Calculated properties

O-site N near the a-HfO2/a-InGaZn4O7 interface, 1.7 Å into the amorphous HfO2 from interface 2, at a site bonded to 3 Hf by DFT-r2SCAN (remark: one site in one model; a metastable level in HSE06; includes a wider rearrangement of the stack; the same calculation in HSE06 missed its lab check) -> E_t − E_v (0/-1), a-InGaZn4O7 1.03 eV
interstitial Ag near the interface of amorphous Al2O3 on amorphous InGaZn4O7, 0.1 Å into the amorphous InGaZn4O7 from interface 1, bonded to 4 O at charge +3, bonded to 4 O + 1 Zn at charge +1 by DFT-r2SCAN (remark: one site in one model; the glass itself may hold the carrier; includes a wider rearrangement of the stack; the defect moves or rebonds away from this site; not converged with the cell's size; its depth differs with its charge) -> E_t − E_v (+2/+1), a-InGaZn4O7 0.20 eV